Computed values

## monoclinic HfO2 (P21/c), Ba on Hf's site, charge -1, spin 1/2, about C1 symmetry, nucleus: Hf with 7 O at 2.04 to 2.21 Å, 2.16 Å from the atom with the most spin
PBEsol on HSE06 geometries results
remark: this charge is never the stable one; the isotropic part lacks core polarization
¹⁷⁷Hf isotropic hyperfine parameter a_iso: -8.48 MHz
axial part (A∥ − A_iso)/2 of the ¹⁷⁷Hf hyperfine tensor: -0.41 MHz